According to HSE06 with spin–orbit coupling, n-type conduction in BaLaAuSe₂S (Cmcm, no. 63) has a peak relaxation-time-normalized power factor at 300 K of 5.0 ×10¹⁰ W/(m K² s), a peak relaxation-time-normalized power factor at 600 K of 15 ×10¹⁰ W/(m K² s) and a peak relaxation-time-normalized power factor at 900 K of 28 ×10¹⁰ W/(m K² s).